Relaxed structures from a DFT study of Co on Al's site in Ga7AlAs8 (F-43m)

They can include metastable forms and reference structures, such as a clean host or a free molecule. Learned potentials proposed many of the starting structures, and made any amorphous part.

A periodic cell (Al3As32CoGa28), relaxed in r2SCAN with forces of up to 0.15 eV/Å left:
64
Lattice="0 11.3396 0 -11.3396 0 0 0 0 11.3396" pbc="T T T"
Ga -8.504 2.83 0.013
As -7.075 1.435 1.442
As -1.412 1.424 1.411
As -9.9 4.259 1.441
As -4.25 4.261 1.426
As -7.075 7.087 1.427
As -1.403 7.1 1.402
As -9.912 9.924 1.412
As -4.235 9.933 1.403
Ga -8.498 0.002 2.838
Ga -2.825 0.009 2.825
Ga -11.334 2.837 2.837
Ga -2.829 5.705 2.826
Ga -11.327 8.511 2.824
Ga -5.629 8.506 2.828
Ga -5.661 2.891 2.892
Ga -8.445 5.675 2.892
As -1.429 4.261 4.249
As -7.074 9.906 4.249
As -1.405 9.931 4.234
As -9.915 1.42 4.254
As -4.257 1.412 4.256
As -4.296 7.038 4.287
As -9.924 7.079 4.256
As -6.992 4.344 4.448
Co -5.61 5.727 5.615
Ga -2.833 8.503 5.627
Al -11.336 0 5.655
Ga -8.493 2.842 5.677
Ga -2.895 2.891 5.66
Ga 0.001 5.659 5.676
Ga -8.445 8.441 5.66
Ga -5.677 11.336 5.676
As -4.453 4.34 6.997
As -6.996 6.883 6.997
As -7.095 1.404 7.097
As -1.443 1.435 7.074
As -9.931 4.241 7.097
As -1.429 7.085 7.073
As -9.901 9.894 7.074
As -4.25 9.906 7.072
Ga -2.893 5.675 8.446
Ga -5.661 8.443 8.446
Ga -2.838 0 8.497
Ga -5.676 2.839 8.498
Ga -0.013 2.83 8.502
Ga -8.497 5.661 8.499
Ga -11.336 8.499 8.498
Ga -8.505 11.323 8.503
As -9.923 1.413 9.921
As -4.253 1.418 9.917
As -7.097 4.239 9.931
As -1.442 4.259 9.899
As -9.919 7.082 9.917
As -4.256 7.079 9.923
As -7.076 9.895 9.899
As -1.413 9.924 9.912
Ga -11.334 0.001 11.334
Al -5.656 0 11.335
Ga -2.837 2.837 11.334
Al -11.336 5.678 11.335
Ga -5.677 5.66 11.338
Ga -8.499 8.5 11.333
Ga -2.826 8.51 11.327

A periodic cell (Al3As32CoGa28, atomic moments summing to 1.9 μB), relaxed in r2SCAN with forces of up to 0.21 eV/Å left:
64
Lattice="0 11.3396 0 -11.3396 0 0 0 0 11.3396" pbc="T T T"
Al -0.001 5.681 0.004
Al -5.656 11.334 0.004
As -7.08 1.431 1.422
As -1.413 1.418 1.411
As -9.905 4.255 1.422
As -4.245 4.258 1.416
As -7.078 7.092 1.416
As -1.427 7.083 1.418
As -9.918 9.924 1.412
As -4.253 9.91 1.42
Ga -8.497 0.009 2.831
Ga -11.327 2.839 2.831
Ga -0.002 8.51 2.823
Ga -2.827 11.335 2.824
Ga -5.651 2.866 2.862
Ga -8.47 5.685 2.862
Ga -2.852 5.692 2.865
Ga -5.643 8.481 2.867
As -9.92 1.415 4.25
As -4.243 1.411 4.248
As -1.415 4.247 4.245
As -9.926 7.093 4.247
As -7.088 9.92 4.245
As -1.418 9.919 4.243
As -7.038 4.298 4.328
As -4.334 7 4.328
Ga -2.85 8.483 5.637
Ga -5.671 0.001 5.664
Ga -8.495 2.84 5.67
Ga -2.833 2.843 5.675
Co -5.687 5.649 5.694
Ga -11.335 5.666 5.663
Ga -8.493 8.502 5.674
Al -0.001 11.334 5.664
As -4.312 4.28 7.008
As -7.056 7.022 7.008
As -7.084 1.412 7.087
As -1.412 1.416 7.085
As -9.924 4.251 7.087
As -1.416 7.09 7.073
As -9.919 9.924 7.085
As -4.246 9.918 7.072
Ga -8.501 0.003 8.503
Ga -2.829 0.004 8.502
Ga -11.334 2.836 8.503
Ga -5.646 2.842 8.482
Ga -8.493 5.687 8.483
Ga -2.846 5.671 8.464
Ga -11.331 8.508 8.502
Ga -5.666 8.488 8.464
As -9.917 1.42 9.925
As -4.252 1.412 9.922
As -7.079 4.255 9.904
As -1.421 4.252 9.909
As -9.922 7.083 9.92
As -4.258 7.078 9.902
As -7.084 9.915 9.908
As -1.418 9.918 9.919
Ga -11.333 0.004 11.335
Ga -8.488 2.847 11.334
Ga -2.83 2.837 11.333
Ga -5.67 5.666 11.335
Ga -8.499 8.507 11.333
Ga -2.834 8.503 11.334

A periodic cell (Al3As32CoGa28, atomic moments summing to 3.2 μB), relaxed in r2SCAN with forces of up to 0.19 eV/Å left:
64
Lattice="0 11.3396 0 -11.3396 0 0 0 0 11.3396" pbc="T T T"
Al -0.001 5.666 0.003
Ga -2.831 8.505 0.001
Al -5.67 11.334 0.004
As -7.084 1.419 1.41
As -1.418 1.413 1.415
As -4.251 4.245 1.416
As -9.917 4.252 1.411
As -7.091 7.087 1.415
As -1.423 7.08 1.417
As -9.924 9.919 1.415
As -4.256 9.913 1.417
Ga -8.499 0.01 2.83
Ga -2.833 0.001 2.834
Ga -11.327 2.837 2.83
Ga -5.689 2.855 2.846
Ga -8.48 5.648 2.846
Ga -11.336 8.504 2.835
Ga -2.847 5.695 2.859
Ga -5.639 8.488 2.859
As -4.256 1.419 4.245
As -1.416 4.245 4.245
As -9.917 7.08 4.244
As -7.091 9.92 4.244
As -1.426 9.911 4.249
As -9.926 1.41 4.252
As -7.029 4.306 4.288
As -4.322 7.012 4.307
Ga -8.471 2.862 5.633
Ga -2.852 8.482 5.645
Ga -5.662 0.003 5.669
Ga -2.847 2.854 5.681
Ga -11.333 5.674 5.67
Co -5.676 5.659 5.688
Ga -8.481 8.488 5.68
Al -11.338 11.338 5.667
As -4.291 4.296 7.039
As -7.039 7.044 7.039
As -7.087 1.423 7.082
As -1.419 1.417 7.08
As -9.911 4.248 7.081
As -1.421 7.086 7.083
As -9.918 9.916 7.079
As -4.25 9.915 7.082
Ga -8.495 0.004 8.497
Ga -2.828 0.004 8.5
Ga -11.332 2.842 8.497
Ga -5.622 2.851 8.486
Ga -2.844 5.649 8.484
Ga -8.483 5.712 8.486
Ga -11.333 8.508 8.5
Ga -5.686 8.491 8.483
As -9.922 1.415 9.912
As -4.253 1.403 9.927
As -7.086 4.249 9.904
As -1.415 4.251 9.916
As -9.932 7.083 9.926
As -4.252 7.084 9.909
As -7.085 9.921 9.915
As -1.418 9.919 9.919
Ga -11.334 0.002 11.336
Ga -8.497 2.84 11.332
Ga -2.827 2.838 11.332
Ga -5.659 5.678 11.338
Ga -8.499 8.511 11.332

A periodic cell (Al3As32CoGa28, charge +2), relaxed in r2SCAN:
64
Lattice="0 11.3396 0 -11.3396 0 0 0 0 11.3396" pbc="T T T"
Al -0.006 5.689 0.003
Ga -2.826 8.509 0.011
Al -5.647 11.33 0.003
As -7.09 1.425 1.414
As -1.418 1.41 1.415
As -9.91 4.246 1.415
As -4.251 4.251 1.409
As -7.084 7.084 1.408
As -1.445 7.077 1.444
As -9.927 9.919 1.416
As -4.258 9.891 1.442
Ga -8.505 0.009 2.82
Ga -11.328 2.831 2.82
Ga -5.636 2.84 2.827
Ga -8.495 5.699 2.827
Ga -0.011 8.508 2.825
Ga -2.827 11.325 2.825
Ga -2.866 5.639 2.87
Ga -5.693 8.468 2.867
As -4.251 1.409 4.248
As -9.926 7.084 4.248
As -7.082 9.93 4.248
As -9.908 1.428 4.251
As -6.993 4.343 4.308
As -1.405 4.251 4.25
As -1.442 9.894 4.255
As -4.394 6.94 4.41
Ga -2.83 2.842 5.629
Ga -8.493 8.508 5.628
Al -0.004 11.331 5.648
Ga -5.667 0.004 5.666
Ga -8.482 2.853 5.677
Co -5.714 5.622 5.706
Ga -11.331 5.669 5.667
Ga -2.855 8.477 5.701
As -4.308 4.354 6.982
As -6.982 7.03 6.983
As -7.078 1.42 7.076
As -1.419 1.428 7.087
As -9.915 4.258 7.075
As -1.405 7.084 7.087
As -9.907 9.916 7.088
As -4.25 9.931 7.084
Ga -8.499 0.009 8.499
Ga -2.821 0.012 8.506
Ga -11.327 2.837 8.499
Ga -5.68 2.86 8.476
Ga -8.476 5.657 8.476
Ga -2.828 5.704 8.496
Ga -11.325 8.515 8.507
Ga -5.631 8.51 8.495
As -9.922 1.415 9.92
As -4.254 1.432 9.902
As -1.419 4.246 9.908
As -7.076 4.26 9.914
As -9.903 7.082 9.903
As -4.252 7.085 9.926
As -7.09 9.917 9.907
As -1.418 9.919 9.925
Ga -11.334 0.003 11.333
Ga -8.498 2.838 11.325
Ga -2.824 2.831 11.327
Ga -5.667 5.669 11.335
Ga -8.505 8.513 11.328

A periodic cell (Al3As32CoGa28, charge +2, atomic moments summing to 1.8 μB), relaxed in r2SCAN:
64
Lattice="0 11.3396 0 -11.3396 0 0 0 0 11.3396" pbc="T T T"
Al 0 5.678 0.007
Ga -2.823 8.513 0.002
Al -5.656 11.337 0.006
As -7.086 1.426 1.422
As -1.416 1.417 1.414
As -9.908 4.25 1.422
As -4.251 4.253 1.415
As -7.082 7.085 1.414
As -1.427 7.083 1.419
As -9.921 9.92 1.414
As -4.252 9.909 1.418
Ga -8.492 0.011 2.834
Ga -2.824 -0.001 2.825
Ga -11.324 2.845 2.834
Ga -5.653 2.856 2.846
Ga -8.477 5.684 2.847
Ga -11.337 8.512 2.826
Ga -2.846 5.703 2.853
Ga -5.63 8.489 2.853
As -4.256 1.405 4.247
As -1.423 4.257 4.245
As -9.928 7.081 4.247
As -7.077 9.913 4.244
As -1.427 9.909 4.245
As -9.919 1.417 4.251
As -7.036 4.299 4.316
As -4.333 7.001 4.32
Ga -2.847 2.858 5.647
Ga -8.476 8.491 5.648
Ga -2.848 8.489 5.641
Ga -5.664 0.006 5.677
Ga -8.482 2.854 5.664
Ga -11.329 5.673 5.676
Co -5.681 5.654 5.691
Al -11.336 11.338 5.652
As -4.317 4.292 7.044
As -7.043 7.018 7.042
As -7.094 1.415 7.088
As -1.431 1.421 7.078
As -9.922 4.241 7.087
As -1.425 7.085 7.072
As -9.914 9.905 7.08
As -4.25 9.912 7.073
Ga -2.83 0.008 8.498
Ga -11.338 2.839 8.498
Ga -5.652 2.85 8.495
Ga -8.488 5.685 8.493
Ga -2.844 5.681 8.483
Ga -11.327 8.504 8.498
Ga -5.657 8.493 8.482
Ga -8.495 11.338 8.498
As -9.925 1.41 9.912
As -4.259 1.411 9.917
As -7.095 4.243 9.912
As -1.424 4.25 9.911
As -9.925 7.075 9.918
As -4.253 7.085 9.919
As -7.086 9.912 9.912
As -1.418 9.916 9.909
Ga -11.333 0.004 11.332
Ga -8.499 2.837 11.337
Ga -2.827 2.84 11.33
Ga -5.66 5.676 11.334
Ga -8.497 8.509 11.331

A periodic cell (Al3As32CoGa28, charge +2, atomic moments summing to 3.1 μB), relaxed in r2SCAN with forces of up to 0.26 eV/Å left:
64
Lattice="0 11.3396 0 -11.3396 0 0 0 0 11.3396" pbc="T T T"
As -7.084 1.428 1.427
As -1.415 1.416 1.414
As -4.25 4.25 1.42
As -9.907 4.253 1.428
As -7.085 7.087 1.42
As -1.427 7.082 1.418
As -9.921 9.921 1.414
As -4.253 9.909 1.419
Ga -8.495 0.01 2.827
Ga -2.825 0.002 2.824
Ga -11.326 2.841 2.827
Ga -2.84 5.697 2.85
Ga -11.334 8.51 2.823
Ga -5.637 8.496 2.85
Ga -5.662 2.864 2.863
Ga -8.471 5.675 2.863
As -4.246 1.413 4.25
As -1.421 4.241 4.248
As -9.924 7.09 4.25
As -7.095 9.915 4.248
As -1.419 9.917 4.245
As -9.923 1.413 4.25
As -7.038 4.297 4.33
As -4.332 7.004 4.323
Ga -2.838 8.498 5.634
Al -11.333 0.002 5.673
Ga -5.66 0.001 5.654
Ga -8.491 2.844 5.66
Ga -2.833 2.843 5.683
Ga -11.335 5.676 5.655
Co -5.676 5.66 5.687
Ga -8.493 8.502 5.683
As -4.313 4.279 7.008
As -7.057 7.023 7.008
As -7.091 1.405 7.095
As -1.417 1.414 7.086
As -9.93 4.244 7.094
As -1.42 7.088 7.079
As -9.921 9.919 7.086
As -4.25 9.915 7.08
Ga -8.502 0.001 8.506
Ga -2.823 0.007 8.499
Ga -11.335 2.834 8.506
Ga -5.634 2.845 8.477
Ga -8.489 5.7 8.478
Ga -2.847 5.664 8.464
Ga -11.329 8.513 8.499
Ga -5.673 8.487 8.465
As -9.921 1.416 9.928
As -4.252 1.409 9.924
As -7.087 4.246 9.908
As -1.428 4.252 9.911
As -9.925 7.084 9.924
As -4.261 7.074 9.901
As -7.084 9.908 9.909
As -1.42 9.916 9.92
Ga -11.334 0.003 11.337
Al -5.666 0.002 11.337
Ga -8.491 2.845 11.335
Ga -2.825 2.84 11.331
Al -11.332 5.671 11.337
Ga -5.661 5.676 11.334
Ga -8.496 8.512 11.331
Ga -2.832 8.505 11.326

A periodic cell (Al3As32CoGa28, charge -2, atomic moments summing to 1.8 μB), relaxed in r2SCAN with forces of up to 0.17 eV/Å left:
64
Lattice="0 11.3396 0 -11.3396 0 0 0 0 11.3396" pbc="T T T"
Al 0 5.669 0
Al -5.667 11.335 0
As -7.08 1.418 1.419
As -1.417 1.415 1.414
As -4.258 4.246 1.427
As -9.918 4.255 1.42
As -7.09 7.08 1.428
As -1.408 7.09 1.409
As -9.92 9.918 1.415
As -4.245 9.928 1.409
Ga -2.838 0.006 2.838
Ga 0.001 2.834 2.837
Ga -2.843 5.699 2.841
Ga -11.33 8.498 2.838
Ga -5.633 8.491 2.842
Ga -8.502 11.338 2.837
Ga -5.717 2.875 2.884
Ga -8.461 5.619 2.882
As -1.41 9.926 4.245
As -9.93 1.406 4.253
As -4.257 1.423 4.256
As -1.428 4.246 4.257
As -9.912 7.079 4.255
As -4.269 7.064 4.267
As -7.09 9.907 4.254
As -7.001 4.335 4.363
Ga -8.472 2.863 5.615
Co -5.607 5.727 5.609
Ga -2.845 8.491 5.632
Ga -2.884 2.874 5.715
Ga -11.337 5.662 5.674
Ga -8.461 8.453 5.714
Ga -5.675 11.338 5.673
Al -0.001 11.335 5.665
As -4.363 4.334 7.001
As -7.001 6.974 7
As -7.087 1.431 7.088
As -1.419 1.418 7.08
As -9.902 4.249 7.087
As -1.429 7.08 7.089
As -9.918 9.917 7.079
As -4.256 9.908 7.089
Ga -11.338 2.841 8.494
Ga -5.614 2.862 8.472
Ga -2.883 5.619 8.46
Ga -8.472 5.723 8.472
Ga -11.338 8.498 8.5
Ga -5.715 8.453 8.46
Ga -8.496 11.337 8.495
Ga -2.837 11.337 8.501
As -9.917 1.42 9.916
As -4.253 1.405 9.93
As -7.088 4.248 9.902
As -1.419 4.255 9.917
As -9.931 7.083 9.929
As -4.256 7.08 9.911
As -7.08 9.917 9.916
As -1.416 9.919 9.921
Ga -11.334 0.001 11.334
Ga -8.495 2.841 11.338
Ga -2.839 2.836 11.337
Ga -5.675 5.662 11.335
Ga -8.5 8.498 11.336
Ga -2.839 8.497 11.331

A periodic cell (Al3As32CoGa28, charge -1, atomic moments summing to 2.6 μB), relaxed in r2SCAN with forces of up to 0.16 eV/Å left:
64
Lattice="0 11.3396 0 -11.3396 0 0 0 0 11.3396" pbc="T T T"
Al -0.004 5.672 0.004
Ga -2.833 8.503 -0.001
Al -5.665 11.332 0.005
As -7.084 1.42 1.413
As -1.415 1.413 1.414
As -9.917 4.253 1.413
As -4.247 4.253 1.415
As -7.083 7.09 1.414
As -1.422 7.083 1.421
As -9.924 9.921 1.414
As -4.253 9.914 1.422
Ga -8.501 0.002 2.83
Ga -11.335 2.835 2.83
Ga -5.679 2.852 2.844
Ga -8.483 5.657 2.844
Ga 0 8.503 2.833
Ga -2.834 11.336 2.833
Ga -2.861 5.692 2.859
Ga -5.642 8.472 2.86
As -1.415 4.253 4.247
As -9.917 7.086 4.249
As -7.082 9.92 4.245
As -9.927 1.409 4.25
As -4.25 1.419 4.251
As -7.036 4.3 4.286
As -4.32 7.013 4.318
As -1.423 9.913 4.252
Ga -8.482 2.852 5.629
Ga -2.862 8.471 5.64
Ga -5.668 0 5.668
Ga -2.845 2.853 5.68
Co -5.688 5.648 5.685
Ga -11.336 5.669 5.669
Ga -8.482 8.491 5.678
Al -0.005 11.331 5.663
As -4.288 4.301 7.034
As -7.034 7.048 7.034
As -7.083 1.428 7.082
As -1.412 1.419 7.083
As -9.907 4.253 7.08
As -1.416 7.092 7.084
As -9.917 9.924 7.082
As -4.244 9.92 7.082
Ga -8.496 0.004 8.496
Ga -2.831 0.004 8.501
Ga -11.332 2.842 8.495
Ga -5.63 2.852 8.48
Ga -8.482 5.704 8.48
Ga -2.845 5.656 8.481
Ga -11.332 8.506 8.502
Ga -5.678 8.491 8.481
As -9.918 1.419 9.916
As -4.252 1.41 9.927
As -7.081 4.253 9.905
As -1.414 4.253 9.917
As -9.925 7.083 9.926
As -4.249 7.087 9.915
As -7.082 9.922 9.916
As -1.415 9.921 9.922
Ga -11.335 0.002 11.333
Ga -8.496 2.841 11.33
Ga -2.831 2.835 11.334
Ga -5.668 5.668 11.333
Ga -8.501 8.506 11.334

A periodic cell (Al3As32CoGa28, charge +1, atomic moments summing to 1.2 μB), relaxed in r2SCAN:
64
Lattice="0 11.3396 0 -11.3396 0 0 0 0 11.3396" pbc="T T T"
Al -0.003 5.683 0.002
Ga -2.823 8.512 0.004
Al -5.654 11.332 0.002
As -7.083 1.426 1.422
As -1.417 1.421 1.416
As -9.909 4.252 1.422
As -4.247 4.259 1.418
As -7.075 7.09 1.417
As -1.422 7.083 1.421
As -9.916 9.92 1.415
As -4.253 9.913 1.42
Ga -8.497 0.008 2.832
Ga -11.328 2.839 2.832
Ga -5.649 2.855 2.846
Ga -8.479 5.688 2.845
Ga -0.004 8.511 2.824
Ga -2.824 11.33 2.824
Ga -2.854 5.695 2.852
Ga -5.639 8.482 2.852
As -4.248 1.408 4.248
As -1.419 4.26 4.246
As -7.074 9.918 4.245
As -9.92 1.416 4.255
As -7.04 4.296 4.319
As -4.332 7.003 4.33
As -9.925 7.087 4.25
As -1.421 9.913 4.251
Ga -2.846 2.857 5.648
Ga -8.476 8.492 5.649
Ga -2.853 8.482 5.638
Ga -5.67 0.004 5.67
Ga -8.491 2.845 5.661
Co -5.688 5.648 5.685
Ga -11.333 5.665 5.67
Al -0.002 11.332 5.652
As -4.323 4.298 7.04
As -7.038 7.013 7.039
As -7.087 1.42 7.086
As -1.423 1.426 7.082
As -9.916 4.249 7.086
As -1.42 7.089 7.074
As -9.91 9.912 7.083
As -4.246 9.917 7.074
Ga -8.497 0 8.496
Ga -2.833 0.009 8.497
Ga -11.336 2.838 8.497
Ga -5.662 2.845 8.491
Ga -8.491 5.674 8.491
Ga -2.846 5.688 8.479
Ga -11.329 8.503 8.497
Ga -5.649 8.492 8.478
As -9.921 1.414 9.92
As -4.257 1.416 9.919
As -7.088 4.248 9.916
As -1.423 4.252 9.909
As -9.92 7.079 9.919
As -4.25 7.088 9.926
As -7.085 9.912 9.909
As -1.417 9.92 9.913
Ga -11.335 0.002 11.334
Ga -8.498 2.838 11.336
Ga -2.833 2.838 11.328
Ga -5.67 5.665 11.332
Ga -8.499 8.503 11.329

A periodic cell (Al3As32CoGa28, charge +1, atomic moments summing to 2.5 μB), relaxed in r2SCAN with forces of up to 0.22 eV/Å left:
64
Lattice="0 11.3396 0 -11.3396 0 0 0 0 11.3396" pbc="T T T"
Al -11.337 5.673 0.004
Ga -5.659 5.677 -0.001
Al -5.663 11.338 0.004
As -7.084 1.429 1.421
As -1.416 1.416 1.412
As -9.906 4.252 1.422
As -4.248 4.251 1.417
As -7.084 7.089 1.417
As -1.426 7.08 1.414
As -9.921 9.921 1.411
As -4.256 9.91 1.415
Ga -8.496 0.013 2.832
Ga -2.826 0 2.826
Ga -11.323 2.841 2.833
Ga -11.337 8.511 2.825
Ga -5.661 2.865 2.863
Ga -8.469 5.677 2.863
Ga -2.839 5.698 2.863
Ga -5.635 8.496 2.865
As -4.25 1.41 4.243
As -1.417 4.243 4.244
As -9.927 7.087 4.242
As -7.094 9.918 4.243
As -1.421 9.915 4.241
As -9.918 1.418 4.25
As -7.031 4.304 4.328
As -4.336 6.998 4.316
Ga -2.842 8.492 5.641
Al -11.333 0.003 5.666
Ga -5.662 0.002 5.665
Ga -2.834 2.842 5.675
Ga -8.483 2.851 5.673
Ga -11.333 5.673 5.666
Co -5.675 5.661 5.699
Ga -8.494 8.502 5.674
As -4.312 4.273 7.01
As -7.063 7.023 7.01
As -7.087 1.407 7.087
As -1.417 1.413 7.083
As -9.928 4.247 7.087
As -1.422 7.086 7.072
As -9.922 9.918 7.083
As -4.25 9.912 7.072
Ga -8.499 0.003 8.505
Ga -2.825 0.004 8.502
Ga -11.334 2.837 8.505
Ga -5.635 2.843 8.488
Ga -8.492 5.699 8.489
Ga -2.848 5.664 8.465
Ga -11.332 8.511 8.502
Ga -5.672 8.487 8.466
As -9.922 1.414 9.921
As -4.253 1.405 9.921
As -7.085 4.249 9.902
As -1.425 4.25 9.907
As -9.93 7.083 9.921
As -4.259 7.076 9.899
As -7.086 9.911 9.906
As -1.421 9.915 9.916
Ga -11.334 0.003 11.338
Ga -8.491 2.845 11.336
Ga -2.826 2.839 11.333
Ga -8.497 8.511 11.333
Ga -2.831 8.506 11.337

A periodic cell (Al3As32CoGa28, charge +1, atomic moments summing to 3.8 μB), relaxed in r2SCAN with forces of up to 0.23 eV/Å left:
64
Lattice="0 11.3396 0 -11.3396 0 0 0 0 11.3396" pbc="T T T"
As -7.082 1.415 1.414
As -1.417 1.416 1.418
As -4.251 4.242 1.42
As -9.92 4.253 1.414
As -7.094 7.085 1.419
As -1.425 7.083 1.422
As -9.921 9.92 1.418
As -4.253 9.912 1.422
Ga -8.497 0.008 2.826
Ga -2.832 0.005 2.831
Ga -11.329 2.84 2.826
Ga -5.692 2.853 2.846
Ga -8.482 5.644 2.845
Ga -2.847 5.695 2.845
Ga -11.332 8.505 2.83
Ga -5.64 8.488 2.845
As -9.913 7.083 4.25
As -7.091 9.915 4.249
As -9.934 1.403 4.252
As -4.254 1.423 4.25
As -1.421 4.244 4.251
As -7.036 4.3 4.294
As -4.316 7.019 4.319
As -1.423 9.914 4.251
Ga -8.481 2.853 5.619
Ga -2.844 8.49 5.641
Ga -5.661 0.004 5.659
Ga -2.847 2.853 5.689
Ga -11.332 5.675 5.658
Co -5.675 5.66 5.676
Ga -8.482 8.489 5.688
Al -11.338 11.336 5.675
As -4.291 4.301 7.036
As -7.035 7.045 7.035
As -7.091 1.425 7.088
As -1.419 1.418 7.084
As -9.911 4.244 7.088
As -1.418 7.083 7.09
As -9.917 9.916 7.084
As -4.252 9.918 7.089
Ga -8.499 0.006 8.497
Ga -2.826 0.005 8.497
Ga -11.33 2.837 8.497
Ga -5.62 2.855 8.478
Ga -2.845 5.647 8.482
Ga -8.479 5.713 8.478
Ga -11.332 8.511 8.498
Ga -5.688 8.491 8.482
As -9.92 1.416 9.924
As -4.251 1.406 9.929
As -7.088 4.246 9.909
As -1.416 4.25 9.916
As -9.93 7.084 9.927
As -4.255 7.08 9.913
As -7.086 9.919 9.916
As -1.417 9.92 9.924
Ga -11.335 0.002 11.337
Ga -8.495 2.841 11.333
Ga -2.825 2.839 11.329
Al -11.338 5.665 11.335
Ga -5.661 5.675 11.336
Ga -8.499 8.511 11.329
Ga -2.834 8.503 11.33
Al -5.672 11.336 11.334

A periodic cell (Al7As64CoGa56, atomic moments summing to 1.9 μB), relaxed in r2SCAN:
128
Lattice="-11.3396 0 11.3396 0 11.3396 11.3396 -11.3396 11.3396 0" pbc="T T T"
As -1.418 1.413 1.419
As -4.248 4.253 1.413
As -7.084 7.089 1.418
As -9.926 9.914 1.417
Ga -5.667 2.836 2.833
Ga -8.5 5.667 2.836
Ga -11.346 8.502 2.843
Ga -8.506 11.335 2.831
As -1.412 4.251 4.249
As -4.248 7.088 4.249
As -9.911 12.763 4.248
As -4.248 1.418 4.251
As -7.079 4.255 4.256
As -9.918 7.089 4.253
As -12.753 9.926 4.265
As -7.085 9.923 4.251
Ga -8.501 2.838 5.672
Ga -2.833 2.838 5.67
Ga -11.342 5.675 5.676
Al -5.668 5.678 5.669
Ga -8.501 8.506 5.674
Ga -17.007 11.336 5.672
Ga -5.667 11.337 5.672
Al -11.332 11.351 5.671
As -7.086 1.418 7.091
As -9.923 4.254 7.09
As -4.257 4.257 7.084
As -12.764 7.085 7.095
As -7.086 7.086 7.091
As -1.418 7.09 7.092
As -15.587 9.929 7.095
As -9.925 9.926 7.084
As -4.249 9.922 7.093
As -12.754 12.762 7.087
As -7.082 12.761 7.086
As -9.915 15.595 7.076
Ga -11.345 2.837 8.511
Ga -8.503 5.668 8.51
Ga -11.336 8.498 8.504
Ga -5.671 8.506 8.51
Ga -14.172 11.344 8.508
Ga -8.499 11.334 8.502
Ga -2.828 11.339 8.511
Ga -17.007 14.177 8.508
Ga -11.334 14.175 8.502
Ga -14.177 17.006 8.506
As -9.919 1.418 9.92
As -12.757 4.261 9.923
As -7.087 4.252 9.931
As -15.584 7.088 9.914
As -9.92 7.085 9.926
As -4.25 7.09 9.926
As -18.417 9.924 9.926
As -12.757 9.92 9.922
As -7.084 9.926 9.93
As -1.411 9.918 9.928
As -15.592 12.761 9.927
As -9.921 12.756 9.921
As -4.247 12.763 9.917
As -12.754 15.594 9.925
As -7.074 15.591 9.919
As -9.906 18.425 9.911
Ga -14.166 2.834 11.333
Ga -17.002 5.674 11.333
Al -11.337 5.666 11.34
Ga -19.837 8.504 11.336
Ga -14.176 8.498 11.342
Ga -8.5 8.497 11.344
Ga -22.674 11.34 11.341
Al -17.011 11.349 11.344
Ga -11.34 11.334 11.34
Al -5.668 11.35 11.336
Ga -19.848 14.174 11.349
Ga -14.177 14.176 11.346
Ga -8.501 14.173 11.336
Ga -17.012 17.014 11.348
Al -11.336 17.002 11.339
Ga -14.175 19.845 11.35
As -9.92 4.258 12.758
As -12.751 7.086 12.757
As -7.089 7.085 12.77
As -15.594 9.93 12.752
As -9.922 9.921 12.758
As -4.26 9.928 12.753
As -18.43 12.761 12.766
As -12.758 12.757 12.759
As -7.087 12.759 12.757
As -15.603 15.592 12.768
As -9.923 15.594 12.758
As -12.766 18.421 12.769
Ga -14.17 5.669 14.171
Ga -17.003 8.507 14.172
Ga -11.336 8.497 14.18
Ga -14.177 11.335 14.181
Ga -8.506 11.341 14.175
Ga -22.67 14.173 14.169
Ga -17.038 14.187 14.203
Ga -11.342 14.173 14.18
Ga -19.819 16.971 14.2
Ga -14.205 17.002 14.211
Ga -16.997 19.832 14.191
Ga -14.173 22.668 14.175
As -9.91 7.083 15.591
As -12.751 9.925 15.596
As -7.089 9.929 15.59
As -15.594 12.765 15.595
As -9.92 12.762 15.594
As -12.761 15.592 15.607
As -15.643 18.411 15.648
As -18.368 15.653 15.651
Ga -11.337 5.675 17.007
Ga -14.173 8.506 17.008
Al -11.341 11.349 17.01
Ga -19.815 14.188 16.986
Ga -14.202 14.19 17.039
Co -17.01 17.03 17.005
Ga -19.825 19.829 17.021
Ga -14.189 19.829 17.006
As -9.923 9.927 18.421
As -12.761 12.762 18.431
As -15.653 15.658 18.37
As -18.367 18.407 18.375
Ga -16.981 14.189 19.818
Ga -19.806 17.002 19.812
Ga -14.2 16.971 19.82
Ga -22.671 19.844 19.843
Ga -17.017 19.828 19.83
Ga -19.841 22.67 19.847
